Relaxed structures from a DFT study of the reaction O-H* + SiH3(NiPr2) → O-SiH3* + HNiPr2 (first ligand exchange) on α-quartz SiO2(10-10) with 7.6 vicinal silanols per nm²

They can include metastable forms and reference structures, such as a clean host or a free molecule. Learned potentials proposed many of the starting structures, and made any amorphous part.

A slab (C6H37NO70Si31), relaxed in r2SCAN+rVV10 with the first 50 atoms held:
145
Lattice="11.1211 0 0 0.9374 11.7659 0 0 0 27.5" pbc="T T F"
O 2.27 1.44 6
O 9.13 3.794 6
O 4.869 6.147 6
O 11.729 8.5 6
O 7.468 10.853 6
H 9.507 0.821 6.15
H 1.326 1.627 6.058
H 5.245 3.174 6.15
H 8.186 3.98 6.058
H 0.985 5.527 6.15
H 3.925 6.333 6.058
H 7.845 7.88 6.15
H 10.785 8.686 6.058
H 3.584 10.234 6.15
H 6.524 11.04 6.058
O 10.154 1.363 6.607
O 5.893 3.716 6.607
O 1.633 6.069 6.607
O 8.493 8.422 6.607
O 4.232 10.776 6.607
Si 2.844 0.477 7.166
Si 9.704 2.83 7.166
Si 5.443 5.183 7.166
Si 1.182 7.536 7.166
Si 8.042 9.889 7.166
O 4.239 1.069 7.729
O 11.099 3.422 7.729
O 6.838 5.776 7.729
O 2.577 8.129 7.729
O 9.437 10.482 7.729
O 1.736 0.404 8.335
O 8.596 2.757 8.335
O 4.335 5.111 8.335
O 11.195 7.464 8.335
O 6.935 9.817 8.335
O 6.589 1.14 8.897
O 2.328 3.493 8.897
O 9.188 5.846 8.897
O 4.928 8.199 8.897
O 11.788 10.553 8.897
Si 5.005 1.33 9.123
Si 0.744 3.684 9.123
Si 7.604 6.037 9.123
Si 3.343 8.39 9.123
Si 10.203 10.743 9.123
Si 8.002 1.723 9.425
Si 3.741 4.076 9.425
Si 10.601 6.429 9.425
Si 6.34 8.782 9.425
Si 2.079 11.135 9.425
O 7.345 7.544 9.648
O 9.004 0.482 9.653
O 4.743 2.836 9.651
O 0.485 5.189 9.653
O 3.081 9.895 9.653
O 4.453 0.284 10.22
O 11.283 2.628 10.196
O 7.07 5 10.243
O 2.793 7.341 10.217
O 9.649 9.696 10.218
O 0.94 0.152 10.816
O 7.783 2.509 10.818
O 3.548 4.863 10.819
O 10.409 7.213 10.818
O 6.136 9.567 10.817
Si 0.561 1.618 11.383
Si 7.469 3.975 11.429
Si 3.231 6.338 11.397
Si 10.058 8.678 11.398
Si 5.792 11.034 11.403
O 1.854 2.218 12.139
O 4.564 6.915 12.117
O 8.804 4.507 12.175
O 11.372 9.251 12.154
O 7.109 11.586 12.166
O 10.404 1.464 12.354
O 6.215 3.879 12.443
O 1.993 6.241 12.423
O 8.789 8.544 12.384
O 4.516 10.912 12.386
O 4.249 2.255 13.252
O 11.166 4.695 13.338
O 6.876 7.009 13.424
O 2.606 9.354 13.404
O 9.446 11.715 13.439
Si 6.918 0.199 13.545
Si 2.682 2.544 13.481
Si 9.571 4.889 13.545
Si 5.289 7.268 13.515
Si 1.019 9.604 13.528
Si 9.975 0.609 13.66
Si 5.665 2.96 13.663
Si 1.498 5.324 13.663
Si 8.337 7.669 13.67
Si 4.06 10.032 13.666
O 6.704 1.748 13.907
O 2.524 4.099 13.877
O 9.37 6.454 13.9
O 5.108 8.826 13.882
O 11.948 11.16 13.895
O 2.147 1.599 14.708
O 9.025 3.936 14.73
O 4.689 6.339 14.719
O 11.586 8.656 14.742
O 7.311 11.009 14.76
H 9.732 2.438 14.895
H 3.748 6.418 14.95
H 2.838 0.046 14.997
O 10.157 1.548 14.962
H 1.21 1.661 14.957
O 5.556 3.786 15.035
H 5.223 4.704 14.99
O 1.619 6.202 15.021
H 1.186 7.08 15.018
O 8.497 8.594 14.99
H 10.643 8.708 14.97
H 8.05 9.468 14.984
O 4.199 10.927 15.005
H 6.369 11.046 14.992
H 8.932 4.153 15.733
H 7.357 5.938 15.982
H 7.75 2.092 16.072
H 10.066 6.352 16.198
H 11.431 3.953 16.851
C 7.39 6.218 17.038
H 7.39 7.306 17.097
C 7.655 2.01 17.152
C 9.873 6.473 17.265
H 6.696 1.53 17.36
H 6.788 3.903 17.408
N 8.843 4.214 17.39
H 8.444 1.36 17.529
H 6.474 5.859 17.505
H 9.69 7.532 17.45
C 8.651 5.67 17.7
C 7.659 3.384 17.805
H 10.776 6.197 17.811
Si 10.431 3.603 17.887
H 10.376 2.136 18.029
H 8.552 5.788 18.789
H 10.85 4.193 19.187
C 7.525 3.273 19.32
H 6.616 2.724 19.573
H 8.369 2.724 19.748
H 7.469 4.247 19.806

A slab (C6H37NO70Si31), relaxed in r2SCAN+rVV10 with the first 50 atoms held:
145
Lattice="11.1211 0 0 0.9374 11.7659 0 0 0 27.5" pbc="T T F"
O 2.27 1.44 6
O 9.13 3.794 6
O 4.869 6.147 6
O 11.729 8.5 6
O 7.468 10.853 6
H 9.507 0.821 6.15
H 1.326 1.627 6.058
H 5.245 3.174 6.15
H 8.186 3.98 6.058
H 0.985 5.527 6.15
H 3.925 6.333 6.058
H 7.845 7.88 6.15
H 10.785 8.686 6.058
H 3.584 10.234 6.15
H 6.524 11.04 6.058
O 10.154 1.363 6.607
O 5.893 3.716 6.607
O 1.633 6.069 6.607
O 8.493 8.422 6.607
O 4.232 10.776 6.607
Si 2.844 0.477 7.166
Si 9.704 2.83 7.166
Si 5.443 5.183 7.166
Si 1.182 7.536 7.166
Si 8.042 9.889 7.166
O 4.239 1.069 7.729
O 11.099 3.422 7.729
O 6.838 5.776 7.729
O 2.577 8.129 7.729
O 9.437 10.482 7.729
O 1.736 0.404 8.335
O 8.596 2.757 8.335
O 4.335 5.111 8.335
O 11.195 7.464 8.335
O 6.935 9.817 8.335
O 6.589 1.14 8.897
O 2.328 3.493 8.897
O 9.188 5.846 8.897
O 4.928 8.199 8.897
O 11.788 10.553 8.897
Si 5.005 1.33 9.123
Si 0.744 3.684 9.123
Si 7.604 6.037 9.123
Si 3.343 8.39 9.123
Si 10.203 10.743 9.123
Si 8.002 1.723 9.425
Si 3.741 4.076 9.425
Si 10.601 6.429 9.425
Si 6.34 8.782 9.425
Si 2.079 11.135 9.425
O 9.005 0.482 9.653
O 4.744 2.836 9.652
O 0.483 5.189 9.652
O 7.344 7.542 9.651
O 3.082 9.895 9.653
O 4.447 0.283 10.217
O 11.305 2.636 10.217
O 7.052 4.991 10.223
O 2.785 7.34 10.212
O 9.647 9.695 10.218
O 0.939 0.155 10.817
O 7.804 2.51 10.818
O 3.548 4.862 10.818
O 10.403 7.213 10.818
O 6.139 9.569 10.817
Si 0.594 1.622 11.4
Si 7.469 3.979 11.407
Si 3.202 6.331 11.396
Si 10.051 8.679 11.401
Si 5.793 11.036 11.402
O 1.913 2.2 12.14
O 8.796 4.554 12.14
O 4.516 6.914 12.141
O 7.11 11.611 12.149
O 11.364 9.25 12.157
O 10.457 1.494 12.402
O 6.214 3.859 12.414
O 1.932 6.202 12.383
O 8.781 8.541 12.386
O 4.529 10.908 12.398
O 4.272 2.288 13.358
O 11.137 4.671 13.412
O 6.857 7.005 13.405
O 2.604 9.351 13.386
O 9.463 11.705 13.381
Si 6.941 0.199 13.524
Si 2.689 2.548 13.511
Si 9.546 4.905 13.527
Si 5.269 7.258 13.528
Si 1.018 9.603 13.527
Si 9.979 0.606 13.672
Si 5.718 2.965 13.674
Si 1.48 5.324 13.665
Si 8.313 7.674 13.673
Si 4.055 10.026 13.673
O 6.756 1.752 13.902
O 2.51 4.105 13.885
O 9.342 6.455 13.912
O 5.094 8.814 13.903
O 11.953 11.157 13.899
O 2.134 1.606 14.727
O 9.001 3.93 14.718
O 4.692 6.307 14.724
O 11.593 8.647 14.74
O 7.328 11.01 14.733
H 2.812 0.035 15.015
O 10.101 1.494 15.014
H 1.206 1.683 14.998
H 9.659 2.369 15.013
O 5.797 3.846 15.02
H 5.373 4.728 15.02
O 1.662 6.232 14.993
H 3.751 6.37 14.962
H 1.211 7.103 15.013
O 8.468 8.589 14.996
H 10.657 8.703 14.992
H 8.033 9.469 14.996
O 4.178 10.92 15.011
H 6.398 11.075 14.999
H 8.104 4.023 15.072
H 7.366 5.933 16.039
H 10.483 5.832 16.369
H 10.706 3.352 16.818
H 1.114 4.24 16.779
H 6.609 7.288 16.878
C 7.136 6.343 17.025
H 8.053 2.97 17.301
C 11.3 4.113 17.328
H 9.024 7.266 17.253
C 10.579 5.451 17.399
H 6.453 5.653 17.528
H 1.298 6.538 17.736
C 8.415 6.561 17.828
N 9.224 5.332 17.954
C 11.429 6.447 18.188
H 10.979 7.441 18.211
H 0.426 3.743 18.325
Si 8.5 3.848 18.429
H 7.595 8.149 19.056
H 7.291 4.169 19.224
H 11.545 6.102 19.218
C 8.112 7.195 19.183
H 9.411 3.029 19.264
H 9.031 7.368 19.743
H 7.47 6.542 19.779

A slab (C6H37NO70Si31), relaxed in r2SCAN+rVV10 with the first 50 atoms held:
145
Lattice="11.1211 0 0 0.9374 11.7659 0 0 0 27.5" pbc="T T F"
O 2.27 1.44 6
O 9.13 3.794 6
O 4.869 6.147 6
O 11.729 8.5 6
O 7.468 10.853 6
H 1.326 1.627 6.058
H 8.186 3.98 6.058
H 3.925 6.333 6.058
H 10.785 8.686 6.058
H 6.524 11.04 6.058
H 9.506 0.821 6.15
H 5.246 3.174 6.15
H 0.985 5.527 6.15
H 7.845 7.88 6.15
H 3.584 10.234 6.15
O 10.154 1.363 6.607
O 5.894 3.716 6.607
O 1.632 6.069 6.607
O 8.493 8.422 6.607
O 4.232 10.776 6.607
Si 2.844 0.477 7.166
Si 9.704 2.83 7.166
Si 5.443 5.183 7.166
Si 1.182 7.536 7.166
Si 8.042 9.89 7.166
O 4.239 1.069 7.729
O 11.099 3.422 7.729
O 6.838 5.776 7.729
O 2.577 8.129 7.729
O 9.437 10.482 7.729
O 1.736 0.404 8.334
O 8.596 2.757 8.334
O 4.335 5.11 8.334
O 11.196 7.464 8.334
O 6.935 9.817 8.334
O 6.589 1.14 8.897
O 2.328 3.493 8.897
O 9.188 5.846 8.897
O 4.928 8.199 8.897
O 11.788 10.552 8.897
Si 5.005 1.33 9.123
Si 0.744 3.684 9.123
Si 7.604 6.037 9.123
Si 3.343 8.39 9.123
Si 10.203 10.743 9.123
Si 8.002 1.723 9.425
Si 3.741 4.076 9.425
Si 10.601 6.429 9.425
Si 6.34 8.782 9.425
Si 2.079 11.135 9.425
O 4.744 2.836 9.65
O 7.345 7.544 9.648
O 9.004 0.482 9.653
O 0.485 5.189 9.653
O 3.081 9.895 9.654
O 4.45 0.283 10.217
O 11.276 2.628 10.193
O 7.073 5 10.245
O 2.794 7.339 10.214
O 9.648 9.696 10.221
O 0.934 0.153 10.815
O 7.792 2.511 10.818
O 3.553 4.862 10.818
O 10.407 7.213 10.817
O 6.138 9.57 10.816
Si 0.555 1.618 11.38
Si 7.478 3.978 11.43
Si 3.235 6.338 11.394
Si 10.053 8.676 11.401
Si 5.787 11.035 11.403
O 1.849 2.225 12.127
O 4.567 6.915 12.114
O 8.815 4.517 12.174
O 11.366 9.247 12.159
O 7.098 11.595 12.171
O 10.404 1.465 12.36
O 6.228 3.875 12.447
O 1.989 6.237 12.409
O 8.785 8.532 12.388
O 4.508 10.911 12.38
O 4.248 2.25 13.22
O 11.17 4.709 13.363
O 6.873 7.009 13.441
O 2.602 9.358 13.403
O 9.434 11.715 13.428
Si 2.685 2.544 13.465
Si 9.572 4.9 13.548
Si 5.285 7.268 13.519
Si 1.014 9.601 13.531
Si 6.908 0.201 13.552
Si 9.963 0.604 13.66
Si 5.657 2.956 13.657
Si 1.511 5.329 13.66
Si 8.335 7.669 13.684
Si 4.056 10.033 13.663
O 6.694 1.748 13.928
O 2.53 4.098 13.868
O 9.369 6.456 13.927
O 5.104 8.828 13.878
O 11.934 11.156 13.9
O 2.152 1.597 14.692
O 9.007 3.934 14.72
O 4.665 6.343 14.714
O 11.593 8.646 14.745
O 7.305 11.006 14.764
H 1.218 1.664 14.947
H 9.704 2.425 14.905
H 3.722 6.429 14.935
H 2.841 0.049 14.992
O 10.13 1.536 14.969
O 5.51 3.784 15.023
H 5.165 4.697 14.974
O 1.676 6.222 15.006
H 1.223 7.091 15.013
O 8.506 8.601 14.997
H 10.651 8.686 14.979
H 8.053 9.471 14.999
O 4.199 10.929 15.001
H 6.365 11.044 15.002
H 8.944 4.191 15.7
H 7.068 5.468 16.055
H 7.625 2.362 16.2
H 0.33 4.059 16.501
H 8.152 6.765 16.603
H 10.578 6.32 16.825
C 7.4 6.041 16.921
C 7.771 2.143 17.255
H 9.881 2.384 17.331
H 6.544 6.603 17.302
H 7.884 1.063 17.367
N 9.06 4.282 17.435
Si 10.677 4.957 17.391
H 6.863 2.435 17.787
C 9.009 2.837 17.816
C 7.956 5.12 17.994
H 7.166 4.424 18.286
H 11.371 5.029 18.704
H 9.101 6.689 18.967
C 8.369 5.919 19.229
C 9.128 2.598 19.319
H 9.184 1.526 19.517
H 7.501 6.432 19.649
H 10.021 3.066 19.736
H 8.255 2.985 19.849
H 8.801 5.287 20.004

A slab (H22O70Si31), relaxed in r2SCAN+rVV10 with the first 50 atoms held:
123
Lattice="11.1211 0 0 0.9374 11.7659 0 0 0 27.5" pbc="T T F"
O 2.27 1.44 6
O 9.13 3.794 6
O 4.869 6.147 6
O 11.729 8.5 6
O 7.468 10.853 6
H 9.507 0.821 6.15
H 1.326 1.627 6.058
H 5.245 3.174 6.15
H 8.186 3.98 6.058
H 0.985 5.527 6.15
H 3.925 6.333 6.058
H 7.845 7.88 6.15
H 10.785 8.686 6.058
H 3.584 10.234 6.15
H 6.524 11.04 6.058
O 10.154 1.363 6.607
O 5.893 3.716 6.607
O 1.633 6.069 6.607
O 8.493 8.422 6.607
O 4.232 10.776 6.607
Si 2.844 0.477 7.166
Si 9.704 2.83 7.166
Si 5.443 5.183 7.166
Si 1.182 7.536 7.166
Si 8.042 9.889 7.166
O 4.239 1.069 7.729
O 11.099 3.422 7.729
O 6.838 5.776 7.729
O 2.577 8.129 7.729
O 9.437 10.482 7.729
O 1.736 0.404 8.335
O 8.596 2.757 8.335
O 4.335 5.111 8.335
O 11.195 7.464 8.335
O 6.935 9.817 8.335
O 6.589 1.14 8.897
O 2.328 3.493 8.897
O 9.188 5.846 8.897
O 4.928 8.199 8.897
O 11.788 10.553 8.897
Si 5.005 1.33 9.123
Si 0.744 3.684 9.123
Si 7.604 6.037 9.123
Si 3.343 8.39 9.123
Si 10.203 10.743 9.123
Si 8.002 1.723 9.425
Si 3.741 4.076 9.425
Si 10.601 6.429 9.425
Si 6.34 8.782 9.425
Si 2.079 11.135 9.425
O 9.004 0.482 9.651
O 4.746 2.837 9.65
O 0.482 5.189 9.651
O 7.343 7.543 9.653
O 3.083 9.895 9.653
O 4.443 0.284 10.22
O 11.321 2.635 10.221
O 7.052 4.992 10.223
O 2.788 7.344 10.215
O 9.652 9.696 10.221
O 0.947 0.153 10.819
O 7.803 2.508 10.817
O 3.525 4.858 10.815
O 10.399 7.214 10.817
O 6.129 9.569 10.817
Si 0.632 1.628 11.405
Si 7.458 3.974 11.406
Si 3.187 6.326 11.397
Si 10.063 8.681 11.403
Si 5.807 11.042 11.403
O 1.966 2.191 12.127
O 4.515 6.873 12.143
O 11.386 9.245 12.148
O 7.144 11.618 12.111
O 8.779 4.538 12.155
O 10.5 1.521 12.416
O 6.188 3.844 12.394
O 1.908 6.236 12.378
O 8.799 8.559 12.399
O 4.577 10.933 12.446
O 9.498 11.71 13.339
O 4.281 2.284 13.442
O 11.146 4.634 13.397
O 6.887 6.97 13.373
O 2.623 9.354 13.396
Si 6.979 0.203 13.484
Si 2.69 2.563 13.53
Si 9.557 4.892 13.525
Si 5.3 7.225 13.507
Si 1.032 9.608 13.52
Si 1.475 5.327 13.65
Si 10.005 0.616 13.665
Si 5.736 2.959 13.678
Si 8.333 7.656 13.663
Si 4.083 10.004 13.673
O 2.557 4.148 13.814
O 6.788 1.751 13.875
O 9.385 6.454 13.88
O 5.126 8.788 13.851
O 11.971 11.161 13.886
O 2.059 1.707 14.75
O 8.995 3.957 14.742
O 4.752 6.297 14.735
O 11.611 8.662 14.74
O 7.369 11.007 14.693
O 10.087 1.492 15.018
H 1.117 1.783 14.959
H 9.658 2.372 15.018
O 5.911 3.856 15.012
H 8.054 4.01 14.978
H 5.471 4.73 15.028
O 1.619 6.208 14.998
H 3.81 6.326 14.965
H 1.184 7.085 15.013
O 8.449 8.544 15.007
H 10.675 8.712 14.992
H 8.034 9.431 14.996
O 4.189 10.873 15.019
H 6.441 11.094 14.953
Si 3.593 11.188 16.526
H 2.143 11.462 16.486
H 3.418 0.555 17.086
H 3.833 9.979 17.354

A slab (H22O70Si31), relaxed in r2SCAN+rVV10 with the first 50 atoms held:
123
Lattice="11.1211 0 0 0.9374 11.7659 0 0 0 27.5" pbc="T T F"
O 2.27 1.44 6
O 9.13 3.794 6
O 4.869 6.147 6
O 11.729 8.5 6
O 7.468 10.853 6
H 9.507 0.821 6.15
H 1.326 1.627 6.058
H 5.245 3.174 6.15
H 8.186 3.98 6.058
H 0.985 5.527 6.15
H 3.925 6.333 6.058
H 7.845 7.88 6.15
H 10.785 8.686 6.058
H 3.584 10.234 6.15
H 6.524 11.04 6.058
O 10.154 1.363 6.607
O 5.893 3.716 6.607
O 1.633 6.069 6.607
O 8.493 8.422 6.607
O 4.232 10.776 6.607
Si 2.844 0.477 7.166
Si 9.704 2.83 7.166
Si 5.443 5.183 7.166
Si 1.182 7.536 7.166
Si 8.042 9.889 7.166
O 4.239 1.069 7.729
O 11.099 3.422 7.729
O 6.838 5.776 7.729
O 2.577 8.129 7.729
O 9.437 10.482 7.729
O 1.736 0.404 8.335
O 8.596 2.757 8.335
O 4.335 5.111 8.335
O 11.195 7.464 8.335
O 6.935 9.817 8.335
O 6.589 1.14 8.897
O 2.328 3.493 8.897
O 9.188 5.846 8.897
O 4.928 8.199 8.897
O 11.788 10.553 8.897
Si 5.005 1.33 9.123
Si 0.744 3.684 9.123
Si 7.604 6.037 9.123
Si 3.343 8.39 9.123
Si 10.203 10.743 9.123
Si 8.002 1.723 9.425
Si 3.741 4.076 9.425
Si 10.601 6.429 9.425
Si 6.34 8.782 9.425
Si 2.079 11.135 9.425
O 4.746 2.836 9.649
O 9.005 0.482 9.65
O 0.484 5.19 9.65
O 7.342 7.542 9.654
O 3.084 9.896 9.653
O 4.449 0.285 10.228
O 11.325 2.636 10.226
O 7.069 4.988 10.221
O 2.794 7.345 10.22
O 9.629 9.69 10.202
O 0.936 0.153 10.82
O 7.81 2.506 10.821
O 3.552 4.866 10.814
O 10.39 7.214 10.815
O 6.108 9.558 10.819
Si 0.695 1.646 11.404
Si 7.521 3.988 11.4
Si 3.208 6.331 11.401
Si 10.04 8.683 11.389
Si 5.803 11.032 11.405
O 2.091 2.192 12.014
O 8.872 4.54 12.102
O 4.531 6.895 12.15
O 11.359 9.26 12.123
O 7.155 11.563 12.108
O 6.29 3.911 12.436
O 1.946 6.217 12.396
O 8.782 8.557 12.392
O 10.657 1.593 12.523
O 4.585 10.927 12.466
O 9.587 11.72 13.051
O 4.384 2.289 13.313
O 2.61 9.314 13.269
Si 7.097 0.209 13.383
Si 2.786 2.537 13.442
O 11.192 4.643 13.412
O 6.885 6.983 13.392
Si 9.604 4.888 13.504
Si 5.298 7.216 13.532
Si 1.032 9.589 13.483
Si 10.03 0.606 13.642
Si 4.041 9.965 13.644
Si 5.818 2.95 13.651
Si 1.535 5.29 13.663
Si 8.342 7.648 13.66
O 6.886 1.746 13.812
O 2.605 4.097 13.806
O 9.394 6.446 13.863
O 5.087 8.774 13.921
O 11.981 11.134 13.899
H 2.153 0.74 14.649
O 2.106 1.705 14.642
O 9.019 3.949 14.704
O 4.762 6.253 14.737
O 11.651 8.61 14.696
O 7.54 11.053 14.661
O 9.769 1.339 15.041
H 9.545 2.288 15.024
O 5.929 3.783 15.035
H 8.085 4.03 14.956
O 1.715 6.169 15.013
H 3.818 6.275 14.971
H 1.278 7.044 15.018
O 8.469 8.537 15.004
H 10.725 8.654 14.976
H 8.091 9.439 14.96
O 3.89 10.847 14.995
H 5.488 4.657 15.053
H 7.494 11.538 15.491
H 4.59 0.49 16.364
Si 4.622 11.084 16.456
H 5.406 9.881 16.818
H 3.567 11.352 17.452

A slab (H22O70Si31), relaxed in r2SCAN+rVV10 with the first 50 atoms held:
123
Lattice="11.1211 0 0 0.9374 11.7659 0 0 0 27.5" pbc="T T F"
O 2.27 1.44 6
O 9.13 3.794 6
O 4.869 6.147 6
O 11.729 8.5 6
O 7.468 10.853 6
H 1.326 1.627 6.058
H 8.186 3.98 6.058
H 3.925 6.333 6.058
H 10.785 8.686 6.058
H 6.524 11.04 6.058
H 9.506 0.821 6.15
H 5.246 3.174 6.15
H 0.985 5.527 6.15
H 7.845 7.88 6.15
H 3.584 10.234 6.15
O 10.154 1.363 6.607
O 5.894 3.716 6.607
O 1.632 6.069 6.607
O 8.493 8.422 6.607
O 4.232 10.776 6.607
Si 2.844 0.477 7.166
Si 9.704 2.83 7.166
Si 5.443 5.183 7.166
Si 1.182 7.536 7.166
Si 8.042 9.89 7.166
O 4.239 1.069 7.729
O 11.099 3.422 7.729
O 6.838 5.776 7.729
O 2.577 8.129 7.729
O 9.437 10.482 7.729
O 1.736 0.404 8.334
O 8.596 2.757 8.334
O 4.335 5.11 8.334
O 11.196 7.464 8.334
O 6.935 9.817 8.334
O 6.589 1.14 8.897
O 2.328 3.493 8.897
O 9.188 5.846 8.897
O 4.928 8.199 8.897
O 11.788 10.552 8.897
Si 5.005 1.33 9.123
Si 0.744 3.684 9.123
Si 7.604 6.037 9.123
Si 3.343 8.39 9.123
Si 10.203 10.743 9.123
Si 8.002 1.723 9.425
Si 3.741 4.076 9.425
Si 10.601 6.429 9.425
Si 6.34 8.782 9.425
Si 2.079 11.135 9.425
O 4.745 2.836 9.65
O 7.344 7.543 9.649
O 9.005 0.482 9.652
O 0.484 5.189 9.654
O 3.082 9.895 9.652
O 4.445 0.282 10.214
O 11.288 2.631 10.202
O 7.067 4.997 10.24
O 2.796 7.341 10.219
O 9.653 9.695 10.219
O 0.934 0.152 10.816
O 7.789 2.506 10.818
O 3.547 4.86 10.818
O 10.402 7.214 10.818
O 6.139 9.57 10.815
Si 0.575 1.62 11.388
Si 7.468 3.972 11.421
Si 3.239 6.337 11.398
Si 10.067 8.685 11.402
Si 5.79 11.037 11.4
O 1.884 2.211 12.125
O 4.582 6.905 12.104
O 11.389 9.249 12.149
O 8.81 4.504 12.16
O 7.103 11.608 12.155
O 10.432 1.483 12.381
O 6.227 3.867 12.445
O 2.007 6.238 12.432
O 8.801 8.573 12.397
O 4.518 10.91 12.386
O 4.271 2.246 13.261
O 11.182 4.663 13.314
O 6.902 7 13.401
O 2.615 9.357 13.409
O 9.451 11.698 13.387
Si 6.927 0.19 13.535
Si 2.702 2.533 13.476
Si 9.6 4.916 13.498
Si 5.313 7.258 13.501
Si 1.027 9.602 13.531
Si 9.967 0.599 13.657
Si 5.689 2.945 13.67
Si 1.509 5.311 13.663
Si 8.352 7.677 13.669
Si 4.075 10.024 13.667
O 6.735 1.74 13.922
O 2.535 4.086 13.876
O 9.416 6.476 13.858
O 5.121 8.814 13.866
O 11.945 11.158 13.9
O 2.167 1.579 14.695
O 4.722 6.321 14.702
O 11.597 8.647 14.738
O 7.325 10.987 14.737
O 9.033 4.048 14.757
H 9.668 2.395 14.939
H 2.869 0.028 15.011
O 10.087 1.516 14.984
H 1.242 1.651 14.973
O 5.607 3.784 15.034
H 5.263 4.697 14.997
O 1.589 6.175 15.025
H 3.795 6.421 14.971
H 1.164 7.057 15.023
O 8.498 8.558 15.015
H 10.662 8.707 14.993
H 8.055 9.432 15.029
O 4.23 10.91 15.008
H 6.392 11.042 15
H 7.509 5.625 16.124
Si 8.502 4.541 16.266
H 7.943 3.348 16.925
H 9.679 5.043 17.013

A slab (H22O70Si31), relaxed in r2SCAN+rVV10 with the first 50 atoms held:
123
Lattice="11.1211 0 0 0.9374 11.7659 0 0 0 27.5" pbc="T T F"
O 2.27 1.44 6
O 9.13 3.794 6
O 4.869 6.147 6
O 11.729 8.5 6
O 7.468 10.853 6
H 1.326 1.627 6.058
H 8.186 3.98 6.058
H 3.925 6.333 6.058
H 10.785 8.686 6.058
H 6.524 11.04 6.058
H 9.506 0.821 6.15
H 5.246 3.174 6.15
H 0.985 5.527 6.15
H 7.845 7.88 6.15
H 3.584 10.234 6.15
O 10.154 1.363 6.607
O 5.894 3.716 6.607
O 1.632 6.069 6.607
O 8.493 8.422 6.607
O 4.232 10.776 6.607
Si 2.844 0.477 7.166
Si 9.704 2.83 7.166
Si 5.443 5.183 7.166
Si 1.182 7.536 7.166
Si 8.042 9.89 7.166
O 4.239 1.069 7.729
O 11.099 3.422 7.729
O 6.838 5.776 7.729
O 2.577 8.129 7.729
O 9.437 10.482 7.729
O 1.736 0.404 8.334
O 8.596 2.757 8.334
O 4.335 5.11 8.334
O 11.196 7.464 8.334
O 6.935 9.817 8.334
O 6.589 1.14 8.897
O 2.328 3.493 8.897
O 9.188 5.846 8.897
O 4.928 8.199 8.897
O 11.788 10.552 8.897
Si 5.005 1.33 9.123
Si 0.744 3.684 9.123
Si 7.604 6.037 9.123
Si 3.343 8.39 9.123
Si 10.203 10.743 9.123
Si 8.002 1.723 9.425
Si 3.741 4.076 9.425
Si 10.601 6.429 9.425
Si 6.34 8.782 9.425
Si 2.079 11.135 9.425
O 4.745 2.836 9.65
O 7.344 7.543 9.65
O 9.005 0.482 9.652
O 0.484 5.189 9.654
O 3.082 9.895 9.652
O 4.447 0.283 10.216
O 11.287 2.631 10.202
O 7.067 4.997 10.24
O 2.795 7.341 10.218
O 9.652 9.695 10.218
O 0.935 0.153 10.816
O 7.789 2.506 10.818
O 3.547 4.861 10.818
O 10.401 7.214 10.818
O 6.14 9.57 10.816
Si 0.574 1.62 11.387
Si 7.466 3.971 11.422
Si 3.239 6.337 11.398
Si 10.065 8.684 11.402
Si 5.792 11.037 11.402
O 1.883 2.212 12.125
O 4.58 6.907 12.106
O 11.386 9.25 12.147
O 8.806 4.504 12.163
O 7.105 11.607 12.157
O 10.431 1.481 12.378
O 6.222 3.864 12.442
O 2.006 6.238 12.43
O 8.8 8.571 12.396
O 4.52 10.911 12.387
O 4.267 2.245 13.264
O 11.18 4.665 13.315
O 6.899 7.002 13.404
O 2.614 9.356 13.403
O 9.451 11.703 13.394
Si 6.926 0.192 13.538
Si 2.698 2.533 13.478
Si 9.598 4.916 13.501
Si 5.31 7.26 13.504
Si 1.026 9.602 13.528
Si 9.97 0.6 13.657
Si 5.685 2.946 13.67
Si 1.508 5.312 13.662
Si 8.35 7.677 13.671
Si 4.071 10.024 13.667
O 6.731 1.742 13.924
O 2.533 4.087 13.876
O 9.412 6.475 13.862
O 5.118 8.815 13.87
O 11.946 11.157 13.898
O 2.159 1.58 14.695
O 4.718 6.322 14.704
O 11.597 8.646 14.735
O 7.325 10.988 14.74
O 9.036 4.044 14.759
H 9.682 2.399 14.938
H 2.857 0.029 15.009
O 10.101 1.519 14.982
H 1.231 1.651 14.967
O 5.604 3.789 15.031
H 5.258 4.702 14.992
O 1.589 6.177 15.024
H 3.791 6.421 14.971
H 1.163 7.059 15.022
O 8.498 8.561 15.015
H 10.662 8.708 14.992
H 8.054 9.435 15.029
O 4.219 10.911 15.008
H 6.393 11.045 15.005
H 7.517 5.618 16.137
Si 8.497 4.521 16.271
H 7.922 3.323 16.908
H 9.675 4.999 17.034
